Formula	Space group	Case	Theory	Result
MoIr	P4/mmm, #123	-	HISS	density of states within about 0.2 eV of the Fermi level 0.332 states/eV per atom; mean Fermi velocity 10.14 10⁵ m/s
In2Al2PSb3	P3m1	on the lattice of In2Al2PAs3	DFT-LDA	density of states within about 0.2 eV of the Fermi level 0.126 states/eV per atom
Cd2YSi2	I4/mmm	-	vdW-DF2	density of states within about 0.2 eV of the Fermi level 0.294 states/eV per atom
CrRh2	Cmcm	-	r2SCAN+rVV10	density of states within about 0.2 eV of the Fermi level 0.839 states/eV per atom